DFT results

DD-PBE0 gives low-density a-InGaZnO<sub>4</sub> containing one V_O, ρ = 4.75 g cm⁻³ (30 potential electron traps sampled, Fermi level at the conduction band bottom) (remark: a learned potential made the glass; not checked against measurements) a proportion of sites with equilibrium charge state 0 of 100 %.